Simulation summary

substrate-free HfO2 film 5 cation layers thick, cut parallel to the (101) plane of the tetragonal P42/nmc crystal, indexed with a = 3.6 Å, b = 3.6 Å, c = 5.2 Å, coverage of 6 H2O per 45 Å² on each surface
functional: r2SCAN+rVV10
remark: not checked against measurements
mean bond length of O bound to 3 cations (at the surface): 2.08 Å
mean Bader charge of O bound to 3 cations (at the surface): -1.29 e
mean bond length of O bound to 4 cations (at the surface): 2.23 Å
mean Bader charge of O bound to 4 cations (at the surface): -1.33 e
mean bond length of OH bound to 1 cation (at the surface): 2.11 Å
mean Bader charge of OH bound to 1 cation (at the surface): -0.69 e

m-Hf0.5Zr0.5O2 (010) slab in vacuum (P21/c, 6 cation layers), cations ordered in alternating Hf and Zr planes, 2 NH3 per surface, in-plane cell area 27 Å²
functional: r2SCAN+rVV10
remark: not checked against measurements; sensitive to the arrangement of H
mean bond length of O bound to 3 cations (at the face with the lower vacuum level): 2.14 Å
mean Bader charge of O bound to 3 cations (at the face with the lower vacuum level): -1.33 e
mean bond length of OH bound to 2 cations (at the face with the lower vacuum level): 2.19 Å
mean Bader charge of OH bound to 2 cations (at the face with the lower vacuum level): -0.72 e

a free-standing (111) film of 3 cation layers cut from polar orthorhombic (Pca21) ZrO2, polar axis c, with 4 H2O taken up on each face and 1 × (H⁺ taken off on the positive face and H⁺ added on the negative face) per 46 Å² cell
functional: r2SCAN+rVV10
remark: not checked against measurements
mean bond length of O bound to 3 cations (at the polarization's positive face): 2.13 Å
mean Bader charge of O bound to 3 cations (at the polarization's positive face): -1.32 e
mean bond length of O bound to 4 cations (at the polarization's positive face): 2.20 Å
mean Bader charge of O bound to 4 cations (at the polarization's positive face): -1.34 e
mean bond length of OH bound to 1 cation (at the polarization's positive face): 2.09 Å
mean Bader charge of OH bound to 1 cation (at the polarization's positive face): -0.69 e